| Crystal | Symmetry | Theory | Compression modulus [GPa] |
|---|---|---|---|
| CaPdF<sub>6</sub> | R-3 | r2SCAN | 22 |
| ScHfGaGe<sub>3</sub> | Amm2 | r2SCAN | 101 |
| Y<sub>5</sub>Ga<sub>2</sub>Sb<sub>2</sub> | Cmce | r2SCAN | 66 |
| La<sub>4</sub>Ti<sub>5</sub>Si<sub>4</sub>O<sub>22</sub> | C2/m | r2SCAN | 161 |
| ScAsTe | P4/nmm | r2SCAN | 67 |
| Cu4HfTe4 | I-42m | r2SCAN | 55 |
| orthorhombic LaScO<sub>3</sub> | - | r²SCAN+rVV10 | 171 |
| Ba3PbTe4 | Pmmm | r²SCAN+rVV10 | 35 |
| Ta<sub>6</sub>W<sub>5</sub>Rh | Immm | r²SCAN+rVV10 | 264 |
| Ca<sub>2</sub>TiO<sub>4</sub> | Fd-3m | r2SCAN | 133 |
| CrP<sub>3</sub>O<sub>9</sub> | Cc | r²SCAN+U+rVV10 | 70 |
| ScCrB<sub>4</sub> | Pbam | r2SCAN | 218 |
| La<sub>3</sub>Ag<sub>5</sub>Zn<sub>6</sub> | Immm | r2SCAN | 75 |
| Bi<sub>2</sub>Sn<sub>2</sub>Te<sub>5</sub> | P-3m1 | r²SCAN+rVV10 | 34 |
| Pd<sub>9</sub>Si<sub>2</sub> | Pnma | PBEsol | 196 |
| WNi<sub>3</sub> | Pmmn | r²SCAN+rVV10 | 281 |